DFT results

DFT (LDA) run on Ag4In (#87) (remark: doubtful: it includes the strain energy of another functional's geometry) finished: E_form = -0.03 eV/atom
DFT-r2SCAN run on Zr2NbMoN4 (Pmm2) finished: N(E) within ~0.2 eV of EF = 0.432 states/eV per atom
DFT-r2SCAN run on Ag2Al2STeSe2 (C2) finished: shortest Ag nearest-neighbour distance = 2.547 Å, longest Ag–neighbour distance in the first coordination sphere = 2.786 Å
DFT-r2SCAN run on Nb3W5 (#229) finished: N(E) within ~0.2 eV of EF = 0.454 states/eV per atom
DFT-PBEsol run on Ba2Sr3CaO6 (#12) finished: atomic volume = 17.5 A^3/atom
DFT-r2SCAN run on BiInS3 (P21/m), -1.6% biaxial strain in the (010) plane finished: lowest zone-center optical phonon frequency (negative if imaginary) = 39.36 cm⁻¹, average electronic part of the relative permittivity = 8.771, directionally averaged long-wavelength refractive index = 2.962
DFT-PBEsol run on ZnHfF6 (R-3) finished: second-order elastic constant C33 = 52.53 GPa, second-order elastic constant C44 = 8.87 GPa, Hill-averaged Poisson ratio = -0.128, aggregate compressional wave velocity VP = 2.291 km/s, S-wave velocity of the polycrystalline material = 1.709 km/s, elastic Debye temperature θD = 217.4 K
DFT (LDA) run on CuTlTe2 (#122) (remark: without LO-TO splitting) finished: highest phonon wavenumber at q = 0 (without LO–TO splitting) = 201 cm⁻¹
DFT-PBEsol run on lithium magnesium borate (LiMgBO3) (#2) finished: atomic volume = 9.5 A^3/atom
DFT-r2SCAN run on ZrNi2Cu3 (#191) finished: calculated density = 8.447 g/cc, mean nearest-neighbour (NN) spacing = 2.453 Å, cell length a = 4.736 Å, lattice parameter c = 4.040 Å, average distance from the Cu site to its 8 nearest neighbors = 2.404 Å
DFT-r2SCAN run on Mo2ZrCN2 (#156) finished: E_form = -0.59 eV/atom
PET-MAD-S 1.6 (machine-learned potential) run on TiNbSiC (#186) finished: second-order elastic constant C44 = 155.7 GPa, Hill-averaged Poisson ratio = 0.282, aggregate compressional wave velocity VP = 7.264 km/s, S-wave velocity of the polycrystalline material = 4.003 km/s, elastic Debye temperature θD = 559.6 K